Simulation summary

| formula | symmetry | theory | L* (CIELAB colour) | redness (a*) | CIE b* | metric chroma C*ab |
|---|---|---|---|---|---|---|
| La2AuAl | P4/mmm | r2SCAN | 83 | -1 | 3 | 3 |